Computed values

Formula & Space group & Theory & Remark & Result \\
\hline
BaCl4Cr & C2/m, no. 12 & r²SCAN+U+rVV10 & - & absolute value of the nuclear quadrupole coupling constant of chromium 0.751 MHz; position of the highest-frequency peak in the chromium NQR spectrum 0.381 MHz; main component Vzz of the EFG tensor at Cl 7.90 ×10²¹ V/m²; EFG asymmetry parameter η at the Cl site 0.34; absolute value of the nuclear quadrupole coupling constant of chlorine 15.6 MHz; position of the highest-frequency peak in the chlorine NQR spectrum 7.95 MHz \\
Rb4CaCd3Br12 & Im-3m & HSE & - & calculated energy gap 2.96 eV \\
Sr3Zn4In2 & C2/m & r²SCAN & metallic, and in good metals electrons carry most of the heat & B/G ratio 1.78; longitudinal sound velocity 3.60 km s⁻¹; shear sound velocity 2.04 km s⁻¹; vm 2.27 km s⁻¹; Debye temperature 227 K; minimum phonon thermal conductivity 0.48 W/(m K) \\
P4Rh4Y3 & Immm, no. 71 & r²SCAN & - & elastic constant C44 75.3 GPa; elastic constant C55 86.0 GPa; elastic constant C66 73.2 GPa \\
BLa2PdPt6 & R-3m, no. 166 & r²SCAN & - & resistivity–mean free path product along the worst axis 16.8 ×10⁻¹⁶ Ω m² \\
Au2CuSr2 & C2/m, no. 12 & r²SCAN & - & wavelength of the reflectance dip 460 nm; minimum reflectance of the dip 42 % \\
K2GeSeS2 & P-1 & r²SCAN & - & bandgap (r2SCAN, SOC not included) 2.55 eV \\
CaGaNpCl6 & P-31c & r²SCAN+rVV10 & - & atomic volume 29.9 A^3/atom \\
KS8Sb5 & Pc, no. 7 & r²SCAN+rVV10 & - & electron band mass 1.20 m₀ \\
Mg4Rh2SnSi & P-6m2 & r²SCAN & - & ε2 at 3 eV excluding the intraband (Drude) term 8.8; ε2 at 5 eV excluding the intraband (Drude) term 7.5 \\
Ba3CaO9Os2 & P-3m1, no. 164 & r²SCAN & - & enthalpy of formation -2.40 eV atom⁻¹ \\
AgLa2P3Pt4 & P-4m2, no. 115 & r²SCAN & - & reflectance at a wavelength of 450 nm 45 %; reflectance at a wavelength of 550 nm 44 %; reflectance at a wavelength of 633 nm 43 %; reflectance at a wavelength of 650 nm 42 % \\
Au5Ga3La & Cmcm, no. 63 & r²SCAN & - & lightness in the CIE L*a*b* color space 81; CIELAB red-green coordinate a* 2; CIE b* 3; CIELAB chroma C* 4 \\
La4C2Se & R-3m & r²SCAN+rVV10 & - & reflectance at a wavelength of 450 nm 31 %; reflectance at a wavelength of 550 nm 44 %; reflectance at a wavelength of 633 nm 40 %; reflectance at a wavelength of 650 nm 40 % \\
Au5GaY6 & Immm, no. 71 & r²SCAN & - & elastic shear modulus 34.6 GPa; Young's modulus (Y) 92.1 GPa; transverse contraction ratio 0.33; mass density 9.52 g/cm^3; modulus of hydrostatic compression 90.1 GPa; universal anisotropy factor AU 0.08 \\
BiPr & P4/mmm, no. 123 & r²SCAN+rVV10 & - & electronic DOS at the Fermi energy 0.28 per eV per atom \\
Ag3KPo2 & C2/m, no. 12 & r²SCAN+rVV10 & - & atomic volume 28.6 A^3/atom \\
Mg2O8Te3 & C2/c, no. 15 & r²SCAN+SOC & - & energy separation of the spin-split valence bands 0.00 meV; coefficient α of the SOC-induced valence-band spin splitting 0.00 eV Å; conduction band spin-splitting energy 0.00 meV; CB spin-splitting coefficient α 0.00 eV Å \\
SrAlSi & P63/mmc & r²SCAN & - & strontium 4d density of states at the Fermi energy per eV per strontium atom 0.64; aluminum 3p density of states at the Fermi energy per eV per aluminum atom 0.28; silicon 3p density of states at the Fermi energy per eV per silicon atom 0.17 \\
F6NbTl & Fm-3m, no. 225 & r²SCAN & - & valence-band separation Ev1 − Ev2 1.60 eV \\
AgLaPt & Pmma, no. 51 & r²SCAN & - & unscreened Drude plasma energy 4.05 eV; minimum unscreened plasma energy over polarizations 3.39 eV; lowest plasmon frequency 11.07 eV; solar absorptance of an opaque sample 46 %; luminous transmittance T_lum for a 10 nm thin film 32 %; hyperbolic bandwidth 0.00 eV \\
As3La2Ni4Zn & P-4m2, no. 115 & r²SCAN & - & ⟨q_Bader⟩(La) 1.54 e; ⟨q_Bader⟩(Ni) -0.22 e; ⟨q_Bader⟩(Zn) 0.06 e; ⟨q_Bader⟩(As) -0.76 e \\
Li4TlF7 & F-43m & r²SCAN & - & conduction-band density-of-states effective mass 0.86 m₀; conduction band effective density of states Nc at 300 K 2e+19 cm⁻³; hole effective mass mh* 6.8 m₀; DOS effective mass m*_DOS (holes) 20 m₀; effective density of states for holes at T = 300 K 2.3e+21 cm⁻³; valence-band separation Ev1 − Ev2 0.00 eV \\
Co2F6Sr & P-31m, no. 162 & r²SCAN+U & - & effective density of states for holes at T = 300 K 1.5e+21 cm⁻³; energy separation to the next valence band of the same spin 0.00 eV; energy offset to the valence-band maximum of the other spin channel 0.69 eV \\